Relaxed structures from a DFT study of the gas-phase silylation RhCl3 + SiHCl3 → Rh(SiCl3)Cl2 + HCl

They can include metastable forms and fragments. Learned potentials proposed many of the starting structures.

The products' complex (6 Cl, 1 H, 1 Rh and 1 Si atoms, singlet), relaxed in ωB97X-D3(BJ):
9
pbc="F F F"
Rh 0.476 -0.979 -0.594
Cl 0.725 0.655 -2.384
Cl 0.429 -2.649 0.851
Cl -1.689 -0.955 -1.087
Cl -1.049 -0.072 2.61
Si 0.124 0.447 1.062
H -0.569 0.648 -2.516
Cl -0.522 2.264 0.411
Cl 2.075 0.64 1.648

The reactants' complex (6 Cl, 1 H, 1 Rh and 1 Si atoms, singlet), relaxed in ωB97X-D3(BJ):
9
pbc="F F F"
Rh -0.395 -1.04 -0.061
Cl 0.185 -1.251 -2.259
Cl -0.826 -1.125 2.179
Cl -2.549 -1.241 -0.546
Cl 0.495 2.077 1.724
Si 0.778 0.894 0.151
H -0.984 0.358 -0.23
Cl 1.222 1.985 -1.449
Cl 2.074 -0.657 0.492
